First-principles data

freestanding HfO2 membrane with (101) faces and 6 cation layers, derived from the tetragonal P42/nmc polymorph, indexed on a 3.6 × 3.6 × 5.2 Å cell, bare, doped with 1 Al for Hf and 1 F for O per 45 Å² cell, dopants in the outermost cation layer
functional: one-shot HSE06 on r2SCAN+rVV10 orbitals and geometries
remark: the same calculation in r2SCAN+rVV10 missed its lab check; the doped film is only metastable; the doped film is only metastable with the dopants in the middle
dopant segregation energy referenced to the central layers of the film (negative values favour segregation): -1.157 eV per Al